formula  symmetry  case  theory  remark  result
(110)-oriented AgCu9 surface  Pmmm  6.3 Å thick layer  r2SCAN-L  doubtful  electronic DOS in a window of about ±0.2 eV centered on the Fermi energy 0.285 states/eV per atom
Cu4Al4Te3SeS4  P1  -  DFT-PBEsol  -  formation enthalpy -0.56 eV per atom
KMgCuS2  P2/c  neutral Cu vacancy defect, cell size N_atoms = 40  DFT-PBEsol  doubtful: it relaxed to a cell whose proportions differ from the given one's by over 8%  total spin moment per cell 1 Bohr magnetons; largest local magnetic moment (spin contribution) 0.330 Bohr magnetons
NbV3Au2  Amm2  -  DFT-PBEsol  -  electronic DOS in a window of about ±0.4 eV centered on the Fermi energy 0.824 states/eV per atom; Voigt–Reuss–Hill shear modulus 61.20 GPa; isotropic Young's modulus in the Voigt–Reuss–Hill (VRH) scheme 166.5 GPa; maximum zone-centre vibrational frequency of the computational cell 294.8 1/cm; energy relative to the composition-weighted average of Nb2Au and V2Au in their Fmmm forms 16.10 meV atom⁻¹; ν_VRH 0.360
PbFe2P4O14  P-1  -  DD-RSH-CAM  not the ground state  calculated widest DOS gap near the Fermi level EF 6.236 eV; calculated energy gap between occupied and unoccupied states 6.236 eV; largest local magnetic moment (spin contribution) 4.449 Bohr magnetons
RaSr2S3  P-3m1  (10-10) surface, 11.3 Å film  DFT-HSE06  -  mean nearest-neighbour distance 2.875 Å; film thickness (nucleus to nucleus) 9.850 Å; shortest interatomic contact 2.733 Å
TaNi5  F-43m  substitutional Fe on the Ni site (16-fold site), sublattice concentration 1/20  PET-OMat-S (machine-learned potential)  -  energy of substitution 0.30 eV
(001)-oriented Zr4TaN4 surface  I4/m  6.9 Å thick layer  r2SCAN+SOC  -  surface energy 1.71 J m-2
La2LuNbO7  Ama2  -  DFT-r2SCAN  -  volume 14.1 A^3/atom
(11-20)-oriented ZrAuCu surface  P-6m2  11.2 Å thick layer  r2SCAN+SOC  doubtful: it includes the strain energy of another functional's geometry  surface energy 1.99 J m-2
Ag8In2Sn  P-1  neutral In vacancy defect, 33-atom supercell, elemental reference states  PET-OMat-S (machine-learned potential)  -  formation energy 0.65 eV
Cd2GeSe4  I-42m  -  SCAN+rVV10  -  effective mass of electrons 0.18 m0